Simulation summary

Tl4SeS3 (Fmm2) | r²SCAN | orientationally averaged effective hole mass (harmonic average) 0.543 m0 | TlSe–TlS mixing energy (I4/mcm endmembers as reference) 3.180 meV per atom
Al8In2P5SbAs4 (Cm) | PBEsol | orientationally averaged effective hole mass (harmonic average) 0.344 m0 | In2Al8P5Sb5–In2Al8P5As5 mixing energy (Cm endmembers as reference) 5.242 meV per atom
TiCuLi2NaSe4 (P-42m) | LDA (remark: doubtful) | orientationally averaged effective hole mass (harmonic average) 1.036 m0
Sn2Ge2SSe3 (Pm), two-dimensional (2D) nanosheet, 2-layer | PBE | orientationally averaged effective hole mass (harmonic average) 0.281 m0
In4Te2SeS (Pm) | RPBE | orientationally averaged effective hole mass (harmonic average) 0.161 m0
Ti2GeO6 (C2) | PBE+U (remark: doubtful) | orientationally averaged effective hole mass (harmonic average) 2.916 m0
Zn2SnSiO6 (R3) | RPBE | orientationally averaged effective hole mass (harmonic average) 2.224 m0
rhombohedral SbI3 (R-3) | r2SCAN+rVV10 | orientationally averaged effective hole mass (harmonic average) 1.338 m0
CdZn3TeSe2S (Cm) | r²SCAN | orientationally averaged effective hole mass (harmonic average) 0.294 m0 | Zn4TeSe2S–Cd4TeSe2S mixing energy (P-42m endmembers as reference) 13.29 meV per atom
BN (P-6m2), sheet, 1 layer | LDA | orientationally averaged effective hole mass (harmonic average) 0.617 m0
Bi2Br3I3 (Cm) | LDA (remark: doubtful) | orientationally averaged effective hole mass (harmonic average) 0.842 m0
CaSeO3 (calcium selenite) (Pnma) | PBE | orientationally averaged effective hole mass (harmonic average) 1.832 m0